Simulation summary

Calculations on K(110) on ZrO2(210) (polar orthorhombic hafnia structure) with r²SCAN+rVV10 (remark: this method failed a lab check: a work of adhesion's change between two substrates) yield a separation work of 0.76 J/m2, a W$_{ad}$ (capped at 2γ_metal) of 0.26 J/m2 and a wetting angle θ of 0 deg.

With DFT (r2SCAN), we obtain for Ge(110) with a Cr overlayer an interfacial energy σ of 1.45 J/m2.

With r²SCAN+rVV10, we obtain for bilayer MoO3 (remark: this method failed a lab check: normal stiffness) an out-of-plane interlayer stiffness of 64.9 GPa/nm.

With r²SCAN+rVV10, we obtain for CaMnO$_{3}$(001) [Pnma] on AlP(110) [F$\bar{4}$3m] an ideal work of separation (W$_{sep}$) of 2.04 J/m2, a minimum atom–atom distance between film and substrate of 1.76 Å and an interface dipole potential step ΔV of -0.61 eV.

With hybrid DFT (HSE06), we obtain for B in place of Ge or Si at the interface of Si on Si0.75Ge0.25(001) (1.66×10¹⁴ per cm²) (remark: the alloy is an ordered stand-in) an E$_{seg}$ (relative to bulk Si$_{0.75}$Ge$_{0.25}$) of -0.01 eV, an E$_{seg}$ (from bulk Si) of -0.11 eV and an E(solute in Si) − E(solute in Si$_{0.75}$Ge$_{0.25}$) of 0.10 eV.

Calculations on F-43m CdTe(100) on P4/mbm RbAlF4(100) with r²SCAN+rVV10 with HSE06 band edges yield a ΔE$_{v}$ (CdTe relative to RbAlF$_{4}$) of 5.78 eV and a ΔE$_{c}$ (CdTe relative to RbAlF$_{4}$) of -2.59 eV.

Calculations on Pnma Co2Si(100) on I-42m Cu2ZnGeSe4(101) with r²SCAN+rVV10 with HSE06 band edges (remark: this method failed a lab check: a barrier's change between two metals on one substrate) yield an n-SBH of 0.12 eV and a p-SBH of 0.68 eV.

With DFT (r2SCAN), we obtain for ScRh on GaAs(110) an interfacial energy σ of 0.45 J/m2.

Calculations on Fd-3m LuRh2(111) on I4/mmm MoSi2(110) with r²SCAN+rVV10 yield an ideal work of separation (W$_{sep}$) of 4.30 J/m2, a minimum atom–atom distance between film and substrate of 2.43 Å and a work function of LuRh$_{2}$ minus that of MoSi$_{2}$ of 1.07 eV.

With r²SCAN+rVV10, we obtain for Ta$_{2}$AlC(0001) [P6$_{3}$/mmc] on Ti(0001) [P6$_{3}$/mmc] an ideal work of separation (W$_{sep}$) of 5.10 J/m2, a minimum atom–atom distance between film and substrate of 2.69 Å and a work function of Ta$_{2}$AlC minus that of Ti of 0.48 eV.

Calculations on CdTe(001) with an AuSn overlayer with DFT (r2SCAN) yield an interfacial energy σ of 0.59 J/m2.

Calculations on Pt(111) deposited on fluorite-type ThO$_{2}$(111) with r²SCAN+rVV10 (remark: this method failed a lab check: a work of adhesion's change between two substrates) yield a separation work of 1.35 J/m2, a W$_{ad}$ (capped at 2γ_metal) of 1.35 J/m2 and a wetting angle θ of 111 deg.